Calculated properties

At the PBEsol on HSE06 geometries level, a pair made of a strontium substitutional on zirconium and a tantalum substitutional on zirconium in monoclinic ZrO2 (charge 0, spin 1/2, about C1 symmetry, nucleus: Zr with 7 O at 1.98 to 2.47 Å, 2.1 Å from the atom with the most spin) (remark: this charge is never the stable one) shows a quadrupole coupling eQVzz/h of ⁹¹Zr of -51.4 MHz and a net spin on the atom (in its Voronoi cell) of -0.010 electrons.
According to HSE06, N on O's site next to N on O's site in HfZrO4 [Pc] (polar orthorhombic phase, Hf and Zr in alternate (001) planes, charge -1, spin 1/2, on the O site with 2 Hf and 1 Zr at a mean 2.11 Å and the O site with 2 Hf and 2 Zr at a mean 2.19 Å, about C1 symmetry, nucleus: Zr with 5 O at 2.06 to 2.29 Å and 2 N at 2.09 to 2.21 Å, 2.21 Å from the atom with the most spin) (remark: this charge is never the stable one; the sign means little, as η is near 1) has a quadrupole coupling eQVzz/h of ⁹¹Zr of 23.5 MHz and a field-gradient asymmetry η of 0.93.